When Co1 Na1 Np2 S4 (space group Cmcm) is calculated with r2SCAN, the occupied S 3p band center relative to the valence band maximum is -4.05 eV.
When bismuth tellurium bromide (BiTeBr) (space group P6₃mc) is calculated with r2SCAN+rVV10, the occupied Te 5p band center relative to the valence band maximum is -1.84 eV, the bromine 4p occupation number per atom is 5.4 and the occupied Br 4p band center relative to the valence band maximum is -2.48 eV.
When Ag1 Al1 Cd2 Te4 (space group I4̄2m) is calculated with r2SCAN+rVV10, the occupied Te 5s band center relative to the valence band maximum is -11.04 eV, the tellurium 5p occupation number per atom is 4.8 and the occupied Te 5p band center relative to the valence band maximum is -2.32 eV.
When Br6 Na1 Rb2 U1 (space group P2₁/c) is calculated with r2SCAN+U, the occupied Br 4p band center relative to the valence band maximum is -3.28 eV.
When C₁₀H₁₄Br₂Ru (space group P1̄) is calculated with r2SCAN+rVV10, the occupied Br 4p band center relative to the valence band maximum is -2.04 eV.
We ran r2SCAN+rVV10 on Ba3 Mn1 S6 Th1 (space group R3̄c) and found that its occupied Th 5f band center relative to the valence band maximum is -1.91 eV, its sulfur 3p occupation number per atom is 5.1 and its occupied S 3p band center relative to the valence band maximum is -2.33 eV.
We ran r2SCAN+rVV10 on As3 Ba3 In1 (space group Cmce) and found that its occupied As 4s band center relative to the valence band maximum is -9.43 eV, its arsenic 4p occupation number per atom is 4.6 and its occupied As 4p band center relative to the valence band maximum is -1.21 eV.
When Am1 Cl5 Rb2 (space group Pnma) is calculated with r2SCAN+rVV10, the occupied Cl 3p band center relative to the valence band maximum is -2.32 eV.
When Bi1 Sn1 Te3 Tl1 (space group P2₁/m) is calculated with r2SCAN+rVV10, the occupied Te 5p band center relative to the valence band maximum is -2.52 eV.
When KSbSe2 (space group P-1) is calculated with r2SCAN+rVV10, the occupied Se 4p band center relative to the valence band maximum is -1.72 eV.
When Rb1 S1 Sb1 Se1 (space group P1̄) is calculated with r2SCAN+rVV10, the occupied Se 4p band center relative to the valence band maximum is -1.69 eV, the sulfur 3p occupation number per atom is 4.8 and the occupied S 3p band center relative to the valence band maximum is -2.02 eV.
When Ga4 Te3 (space group Pnnm) is calculated with r2SCAN+rVV10, the occupied Te 5p band center relative to the valence band maximum is -3.07 eV.